Computed values

amorphous In-Ga mixed oxide with a molar In-to-Ga ratio of 1:2, O atom (bonded to 1 In and 2 Ga; to 1 In and 3 Ga without the defect; 2.74 Å from the defect) at interstitial H (charge +1; as a hydroxyl; nearest metals Ga at 2.5 Å, In at 2.6 Å, Ga at 2.6 Å, In at 2.7 Å and In at 2.9 Å) by HSE06 on r²SCAN geometries (remark: such values missed their lab check; a learned potential made the glass) => quadrupole coupling C_Q of ¹⁷O 4.96 MHz
amorphous In-Zn mixed oxide with a molar In-to-Zn ratio of 1:5, O atom (bonded to 4 Zn; 3.52 Å from the defect) at an O vacancy with one H 2.7 Å away (charge -1; as H on metal; the missing O was bonded to 4 Zn; the metals nearest to the vacant site are Zn at 1.6 Å, Zn at 1.7 Å, Zn at 1.7 Å, Zn at 2.8 Å and Zn at 3.1 Å) by LAK on r²SCAN geometries (remark: such values missed their lab check; a learned potential made the glass; metals trap two of the electrons, and in HSE06 such forms are almost never as stable as charge +1) => quadrupole coupling C_Q of ¹⁷O 1.37 MHz
amorphous In-Ga-Zn oxide (In:Ga:Zn = 1:3:2), O atom (bonded to 1 In and 2 Ga at 1.82 to 2.15 Å), defect-free, quenched sample 8 by DFT-r2SCAN (remark: such values missed their lab check; a learned potential made the glass) => quadrupole coupling C_Q of ¹⁷O 5.12 MHz, field-gradient asymmetry η 0.30
amorphous In-Zn mixed oxide with a molar In-to-Zn ratio of 1:2, O atom (bonded to 4 Zn; 3.51 Å from the defect) at an O vacancy holding one H (charge +1; as H on metal; the missing O was bonded to 3 Zn; nearest metals Zn at 1.7 Å, Zn at 1.8 Å, Zn at 2.7 Å, Zn at 2.9 Å and Zn at 3.2 Å) by HSE06 on r²SCAN geometries (remark: such values missed their lab check; a learned potential made the glass) => quadrupole coupling C_Q of ¹⁷O 2.39 MHz
amorphous In-Ga-Zn oxide (In:Ga:Zn = 1:2:1), O atom (bonded to 2 In, 1 Ga and 1 Zn; 2.64 Å from the defect) at an O vacancy (charge +2; the missing O was bonded to 2 In and 1 Ga; nearest metals Ga at 2.4 Å, In at 2.4 Å, In at 2.4 Å, Zn at 3.0 Å and In at 3.6 Å) by HSE06 on r²SCAN geometries (remark: such values missed their lab check; a learned potential made the glass) => quadrupole coupling C_Q of ¹⁷O -4.29 MHz
amorphous mixed oxide of indium, gallium and zinc in the atomic proportions 3:2:1, O atom (bonded to 1 In and 2 Ga at 1.86 to 2.27 Å), quenched, defect-free, sample ID 8 by HSE06 on r²SCAN geometries (remark: such values missed their lab check; a learned potential made the glass) => quadrupole coupling C_Q of ¹⁷O 5.58 MHz
amorphous Ga-Zn oxide (Ga:Zn = 5:1), O atom (bonded to 3 Ga; 2.35 Å from the defect) at interstitial H (charge -1; as H on metal; nearest metals Zn at 1.7 Å, Ga at 1.7 Å, Ga at 2.6 Å, Ga at 2.6 Å and Ga at 3.3 Å) by DFT-r2SCAN (remark: such values missed their lab check; a learned potential made the glass; usually not the lowest form at this charge) => quadrupole coupling C_Q of ¹⁷O 5.38 MHz, field-gradient asymmetry η 0.32
amorphous mixed oxide of indium, gallium and zinc in the atomic proportions 1:4:1, O atom (bonded to 3 Ga; 3.02 Å from the defect) at an O vacancy holding one H (charge -1; as H on metal; the missing O was bonded to 3 Ga; nearest metals Ga at 1.7 Å, Ga at 1.7 Å, Ga at 1.7 Å, Ga at 3.5 Å and Ga at 3.7 Å) by HSE06 on r²SCAN geometries (remark: such values missed their lab check; a learned potential made the glass; metals trap two of the electrons, and in HSE06 such forms are almost never as stable as charge +1) => quadrupole coupling C_Q of ¹⁷O 4.54 MHz
amorphous In-Ga-Zn oxide (In:Ga:Zn = 2:1:3), O atom (of a hydroxyl; neighbours Zn at 2.06 Å (which has 4 O), In at 2.28 Å (5 O), In at 2.38 Å (5 O); H at 0.981 Å; 0.98 Å from the defect) at interstitial H (charge +1; as a hydroxyl; nearest metals Zn at 2.4 Å, In at 2.7 Å, In at 2.7 Å, Zn at 2.9 Å and Zn at 3.0 Å) by DFT-r2SCAN (remark: such values missed their lab check; a learned potential made the glass) => quadrupole coupling C_Q of ¹⁷O -5.68 MHz, field-gradient asymmetry η 0.55
amorphous In-Ga mixed oxide with a molar In-to-Ga ratio of 1:1, O atom (bonded to 4 In; to 3 In without the defect; 3.73 Å from the defect) at interstitial H (charge -1; as a hydroxyl; nearest metals Ga at 2.4 Å, In at 2.5 Å, In at 2.6 Å, Ga at 2.6 Å and Ga at 2.8 Å) by DFT-r2SCAN (remark: such values missed their lab check; a learned potential made the glass; it may ionize in a larger cell; metals trap two of the electrons, and in HSE06 such forms are almost never as stable as charge +1; includes a lasting rearrangement of the glass) => quadrupole coupling C_Q of ¹⁷O -3.35 MHz, field-gradient asymmetry η 0.20
amorphous In-Ga oxide (In:Ga = 2:1), O atom (bonded to 3 In at 2.12 to 2.15 Å), defect-free, quenched sample 5 by HSE06 on r²SCAN geometries (remark: such values missed their lab check; a learned potential made the glass) => quadrupole coupling C_Q of ¹⁷O 5.03 MHz
amorphous mixed oxide of indium, gallium and zinc in the atomic proportions 1:1:4, O atom (bonded to 2 In and 2 Zn; 3.79 Å from the defect) at interstitial H (charge -1; as a hydroxyl; nearest metals Ga at 2.5 Å, Zn at 2.6 Å, Zn at 2.6 Å, Zn at 2.9 Å and Ga at 2.9 Å) by LAK on r²SCAN geometries (remark: such values missed their lab check; a learned potential made the glass; it may ionize in a larger cell; metals trap two of the electrons, and in HSE06 such forms are almost never as stable as charge +1) => quadrupole coupling C_Q of ¹⁷O -2.12 MHz